First-principles data

Calculations on a substitutional Sn impurity next to a substitutional Ga impurity in Si (charge 0, spin 1/2, about C3v symmetry, nucleus: Si with 4 Si at 2.35 to 2.36 Å, 5.94 Å from the atom with the most spin, mean of 3 alike) with HSE06 (remark: probably depends on the cell's size; the isotropic part lacks core polarization) yield a weakest principal silicon-29 hyperfine coupling of -1.17 MHz, a middle principal silicon-29 HFC value by magnitude of -1.44 MHz and a largest-magnitude principal value of the ²⁹Si hyperfine tensor of -6.66 MHz.